r²SCAN gives phosphorus incorporated on the nitrogen sublattice in Nb2WCN2 in P-6m2 (1/8 substitution) an average DOS within approximately ±0.4 eV of the Fermi level of 0.228 states/eV per atom. HSE12 predicts that Hg substituting for Zn in MgPd9Zn2 in P4/mmm (1 in 8) has an average DOS within approximately ±0.4 eV of the Fermi level of 0.564 states/eV per atom. PBEsol gives the (100) surface of Rb2PtAs2 in Cmcm (13.2 Å film) a WF of 2.17 eV. rMS-RPBEl gives Nb3Si2 in P4/mbm an average DOS within approximately ±0.4 eV of the Fermi level of 0.569 states/eV per atom. r²SCAN gives the (110) FePt2Au surface in P4/mmm (3.9 Å slab) a WF of 5.18 eV. LDA predicts that mercury incorporated on the indium sublattice (site 1 of 2) in Pd12CuIn3 in P4/mmm (1/6 substitution) has an average DOS within approximately ±0.4 eV of the Fermi level of 0.856 states/eV per atom. r²SCAN predicts that the (001) surface of VPd2NiGe2 in P-4m2 (13.3 Å film) (remark: doubtful) has a WF of 4.65 eV. MVS gives the (11-20) AuSn2Bi surface in R3m (4.3 Å slab) (remark: doubtful) an average DOS within approximately ±0.2 eV of the Fermi level of 0.433 states/eV per atom. LDA predicts that the (010) surface plane of barium magnesium fluoride (BaMgF4) in Cmcm (7.2 Å slab) has an ionization potential of 8.48 eV. HSE06 predicts that MgSc2In in Fm-3m has an average DOS within approximately ±0.4 eV of the Fermi level of 0.576 states/eV per atom. HSE06 predicts that gold incorporated on the nickel sublattice in YRh2NiSi2 in Imma (1/6 substitution) has a substitution energy E_sub of 1.36 eV. r2SCAN+rVV10 gives the (11-20) Ru4RhNi surface in P3m1 (6.7 Å slab) (remark: doubtful: it includes the strain energy of another functional's geometry) a surface formation energy of 3.57 J m⁻². r²SCAN predicts that a neutral missing germanium atom (site 6 of 13) in ordered Sn0.1875Ge0.8125 in Cm (48-atom simulation cell, Ge-rich chemical potentials) has an energy of formation of 2.22 eV. r2SCAN+SOC gives the (100) La2Rh2Pd surface in Immm (9.1 Å slab) a WF of 2.97 eV. r2SCAN+SOC gives iridium incorporated on the vanadium sublattice in A15 V3Sn (1/24 substitution) (remark: doubtful: it includes the strain energy of another functional's geometry) a substitution energy E_sub of -1.20 eV. PET-OMAD-S (machine-learned potential) predicts that a neutral Mg-on-Ba antisite in Ba2Mg3Al in R-3m (24-atom cell, from the pure elements) has an energy of formation of 0.69 eV.